Simulation summary

RbAlS2 (space group C2/c, #15) | HSE12s | onset of strong absorption (10 per μm): 5.381 eV | reflectance at 589 nm: 10.07 % | refractive index at 589 nm: 1.929 | extinction coefficient at 589 nm: 0.000 | refractive index at 193 nm: 2.824 | extinction coefficient at 193 nm: 0.800
ordered OsSi0.5Ge0.5 (space group P21, #4) | HSE06 | onset of strong absorption (10 per μm): 1.875 eV | reflectance at 589 nm: 41.47 % | refractive index at 589 nm: 4.525 | refractive index at 193 nm: 3.223 | extinction coefficient at 193 nm: 1.786
wurtz-stannite Li2CdGeO4, Zn_Cd defect, 1 in 4 | r2SCAN | onset of strong absorption (10 per μm): 4.310 eV | reflectance at 589 nm: 8.917 % | refractive index at 589 nm: 1.851 | extinction coefficient at 589 nm: 0.000 | refractive index at 193 nm: 1.864 | extinction coefficient at 193 nm: 0.512
SrLaCuS3 (space group Cmcm, #63) | HSE06 | onset of strong absorption (10 per μm): 3.826 eV | reflectance at 589 nm: 18.76 % | refractive index at 589 nm: 2.528 | extinction coefficient at 589 nm: 0.000 | refractive index at 193 nm: 2.549 | extinction coefficient at 193 nm: 1.075